When Ga5In3O12 (No. 230) is calculated with HSE06+D3, the calculated least direct gap is 3.57 eV, the calculated band gap with spin-orbit coupling is 3.57 eV, the density is 6.77 g/cm³ and the energy above competing phases is 52 meV/atom.

When Rb2ZrBr6 (Fm-3m) is calculated with r2SCAN+rVV10, the calculated least direct gap is 3.02 eV.